Task: estimate the r2SCAN+rVV10 result for ordered NbSi₀.₇₅Ge₀.₂₅Se (I4̄2m, no. 121) (remark: doubtful: it includes the strain energy of another functional's geometry).
Answer: formation energy -0.69 eV/atom

Q: What does MS-PBEl give for Zr₃SnO₈ (I4̄2m, no. 121)?
A: The formation energy is -2.92 eV/atom.

Task: estimate the HSE06 result for Fe₂Ga₃ (P3̄m1, no. 164).
Answer: formation energy -0.08 eV/atom

Task: estimate the PBEsol result for Mo₆RuAg (Pm3̄, no. 200).
Answer: formation energy 0.22 eV/atom

Task: estimate the PBEsol result for Na₄AuBr₃ (Cmmm, no. 65).
Answer: formation energy -1.23 eV/atom

Task: estimate the WC result for KNaHfF6 (P312).
Answer: formation energy -3.42 eV/atom

Task: estimate the PBEsol result for SrCa2In2As4 (C2/m).
Answer: formation energy -0.78 eV/atom

Q: What does PBEsol give for Ti₂WSi₆ (C222, no. 21)?
A: The formation energy is -0.61 eV/atom.

Task: estimate the SevenNet-l3i5 (machine-learned potential) result for LuHfN (P-6m2).
Answer: formation energy -1.10 eV/atom

Task: estimate the r2SCAN result for YScAu₂O₆ (P2/m, no. 10).
Answer: formation energy -1.95 eV/atom

Task: estimate the PET-OMAD-S (machine-learned potential) result for CdPbBi₂ (I4̄2d, no. 122).
Answer: formation energy 0.18 eV/atom

Task: estimate the r2SCAN result for Rb2ZrCl4Br2 (I4/mmm).
Answer: formation energy -2.19 eV/atom

Q: What does r2SCAN give for PtAu (Pmmn)?
A: The formation energy is 0.05 eV/atom.

Task: estimate the PET-MAD-S 1.6 (machine-learned potential) result for lanthanum fluoride selenide (R3̄m, no. 166).
Answer: formation energy -3.25 eV/atom

Q: What does HSE06 give for Ca₆SeTe₅ (C2/m, no. 12)?
A: The formation energy is -1.89 eV/atom.

Task: estimate the HSE06 result for stannite Cu2HgSnSe4 (I-42m).
Answer: formation energy -0.39 eV/atom